formula	space group	functional	bulk modulus [GPa]
Sr₂AuN	P2₁/m, No. 11	PBEsol	53
Co₂Sn₃	P6₃/mmc, No. 194	PBEsol	119
Y₈Si₃Ge₅O₂₈	P1, No. 1	PBEsol	146
FeCo4Pt	P6/mmm	MACE-MPA-0 (machine-learned potential)	209
Ca₃AgGa₃Sn₂	P6̄2m, No. 189	MACE-MPA-0 (machine-learned potential)	42
CaGaBSnO₆	R3, No. 146	PBEsol	107
Zr6Sc2Si	Immm	MACE-MPA-0 (machine-learned potential)	81
Ba3Cu2O6	I4/mmm	PBEsol	105
Cd₇HgSe₇Te	P3m1, No. 156	MACE-MPA-0 (machine-learned potential)	38
PbBi2O6	P-31m	r2SCAN	87
Hf₂Zr₂Nb₃N₇	C2/m, No. 12	PBEsol	292
Ba₃In₄Ge₂	C2/m, No. 12	PBEsol	33
TiAuAl	Cmcm, No. 63	SevenNet-0 (machine-learned potential)	144
BaPdCuSb2	P4/nmm	PBEsol	77
Sr₂AcYO₄I₂	Amm2, No. 38	PBEsol	39
Co3PdNi	Cmcm	EAM (force field)	170